{"compound": "freestanding anatase (I41/amd) TiO2 (112) slab with 6 cation layers", "system": "εxx = εyy = -2%, clean slab", "method": "r²SCAN+rVV10", "remark": "the same calculation in HSE06 missed its lab check; the k-mesh can miss a band edge", "ionisation energy from the bulk band edge (mean of both faces) [eV]": 8.14}
{"compound": "substrate-free ZrO2 film with a thickness of 6 cation layers, cut parallel to the (100) plane of the polar Pca21 crystal", "system": "c is the polar axis, O adatoms bound as peroxide, 2 per 26 Å² on each surface", "method": "one-shot HSE06 on r²SCAN+rVV10 orbitals and geometries", "remark": "not checked against measurements; the k-mesh can miss a band edge", "ionisation potential averaged over the two faces [eV]": 8.80, "E_vac − E_CBM averaged over both faces [eV]": 4.09, "calculated E_gap (counting any surface states) [eV]": 4.71}
{"compound": "a free-standing (-101) film of 8 cation layers cut from monoclinic (P21/c) HfO2", "system": "at +1.5% biaxial strain, bare", "method": "one-shot HSE06 on r²SCAN+rVV10 orbitals and geometries", "remark": "not checked against measurements; the k-mesh can miss a band edge", "ionisation potential averaged over the two faces [eV]": 7.40, "E_vac − E_CBM averaged over both faces [eV]": 1.42, "calculated E_gap (counting any surface states) [eV]": 5.98}
{"compound": "(110)-cut slab of B1-AlN (Fm-3m) with 10 cationic layers and vacuum on both sides", "system": "without adsorbed species", "method": "r²SCAN+rVV10", "remark": "the same calculation in HSE06 missed its lab check; the k-mesh can miss a band edge", "ionisation energy from the bulk band edge (mean of both faces) [eV]": 5.51}